DFT results

## amorphous Si60B40 at 1.956 g/cm³
r²SCAN+rVV10 results
remark: a learned potential made the glass
pressure: -5.6 GPa